Compound; Space group; System; Method; DMFT-calculated electronic gap of the paramagnet [eV]; Largest long-lived local moment along one axis in paramagnetic DMFT [μ_B]; Maximum DMFT instantaneous local moment √⟨m_z²⟩ [μ_B]
Mn2FeCoNi2; P4mm; double counting: fixed, kelvin: 600; r²SCAN+DMFT at 600 K with a fixed double counting, paramagnetic; 0.0; 3.53; 3.70